Formula, Space group, System, Theory, Remark, Result
the gas-phase dissociative electron attachment e⁻ + GeH3(OtBu) → GeH3⁻ + OtBu, -, -, B2GP-PLYP-D3(BJ)//ωB97X-D3(BJ), not checked against measurements, reaction threshold energy from thermochemistry at 0 K 2.30 eV
monoclinic HfO2, P21/c, "Al on Hf's site next to a vacancy of O, in its lowest form at each charge", HSE06, the supercell may bias an open shell's anisotropy; it may have changed its form; not checked against measurements, thermodynamic transition level ε(+1/0) relative to the valence band maximum at a hydrostatic volumetric strain of -1.5% 4.325 eV
non-crystalline Al₂O₃ with 7.2 surface OH groups per square nanometer, -, "reaction Mo(C6H6)2 → Mo(C6H6)* + C6H6 at a full inhibitor layer of acetylacetone (enol) (bound by Hacac + OH* → C5H7O2* + H2O; 3.6 per nm²), less one molecule per cell,, 1.11 nm² cell", optB88-vdW//r²SCAN+rVV10, "not checked against measurements; a lower path may exist; from a constrained structure, not a true saddle; one patch of a glass that a learned potential made; the constraint may raise the top; the slab has a lower form; the true top may be higher", barrier height measured from the adsorbed state 2.27 eV
"model SiOCH: methylated a-SiO₂, 2.8 Si-CH₃ nm⁻², 1.4 OH nm⁻²", -, "reaction MoOF4 → MoOF3* + F* (opening one of the surface's Si-O bonds), 1.45 nm² cell, gas at 10 Pa", transition-state theory on rev-vdW-DF2//r²SCAN+rVV10, "this method missed its lab check on sticking probabilities; a higher saddle may lie on the way; one patch of a glass that a learned potential made; the product can fall back, so it assumes a further step that takes 1 s; the slab may have a lower form; with estimated vibrations", "log10 of net reaction events per site per second at 150 °C, disregarding competing reactions -14.6; log10 of net reaction events per site per second at 250 °C, disregarding competing reactions -14.5; log10 of net reaction events per site per second at 350 °C, disregarding competing reactions -14.4; log10 of net reaction events per site per second at 450 °C, disregarding competing reactions -14.3"